We ran hybrid DFT (HSE06) on LiCa4B3N6 (Im-3m) and found that its proportion of heat-carrying phonon scattering due to 4-phonon interactions at 300 K (Peierls-Boltzmann equation, HSE06 hybrid functional) is 15.9 %.